DFT results

Crystal & Symmetry & System & Method & Mean outward shift of the defect site's first shell of neighbours [Å] & Largest shift of a host atom [Å] \\
\hline
Pd6NbMg & P4/mmm, tetragonal & neutral vacancy on the magnesium sublattice (V_Mg), 32-atom supercell & r²SCAN & -0.011 & 0.018 \\
Al2AgTi & I-4m2, tetragonal & neutral vacancy on the titanium sublattice (V_Ti), 36-atom supercell & r²SCAN & -0.041 & 0.136 \\
ordered Cd0.625Zn0.375S0.875Se0.125 & P3m1, trigonal & neutral vacancy on the cadmium sublattice (V_Cd) (site 3 of 5), 48-atom supercell & r²SCAN & -0.182 & 0.198 \\
InCuMg2Se4 & Cm, monoclinic & neutral vacancy on the selenium sublattice (V_Se) (next to 1 In and 3 Mg), 32-atom supercell & r²SCAN & -0.152 & 0.783 \\
GaCa5Ge2 & I4/mcm, tetragonal & neutral germanium on the gallium site (Ge_Ga), 32-atom supercell & r²SCAN & -0.036 & 0.046 \\
W3TaS3Se5 & Pm, monoclinic & neutral selenium on the sulfur site (Se_S) (site 1 of 3), 24-atom supercell & r²SCAN+D3(BJ) & 0.049 & 0.055 \\
Ti5O & C2/c, monoclinic & neutral vacancy on the titanium sublattice (V_Ti) (site 1 of 3), 36-atom supercell & r²SCAN & 0.050 & 0.080 \\
ordered Hf0.75Zr0.25S1.25Te0.75 & Pm, monoclinic & neutral vacancy on the tellurium sublattice (V_Te) (next to 1 Hf and 2 Zr), 24-atom supercell & r²SCAN+D3(BJ) & 0.029 & 0.107 \\
ordered ZrW0.5Mo0.5C2 & P2/m, monoclinic & neutral zirconium on the molybdenum site (Zr_Mo), 32-atom supercell & r²SCAN & 0.043 & 0.066 \\
ordered In0.625Ga0.375Se0.625S0.375 & P3m1, trigonal & neutral sulfur on the gallium site (S_Ga) (site 3 of 3), 48-atom supercell & r²SCAN+D3(BJ) & 0.227 & 0.502 \\
Ir3Sc5 & P6_3/mcm, hexagonal & neutral vacancy on the scandium sublattice (V_Sc) (8-fold site), 32-atom supercell & r²SCAN & -0.024 & 0.280 \\
ordered AlP0.125As0.625Sb0.25 & Cm, monoclinic & neutral arsenic on the aluminum site (As_Al) (site 8 of 8), 48-atom supercell & HSE & 0.128 & 0.308 \\